Simulation summary

## GaAl2Sb3 (P-3m1)
vdW-DF2 results
density of states within about 0.4 eV of the Fermi level: 0.605 states/eV per atom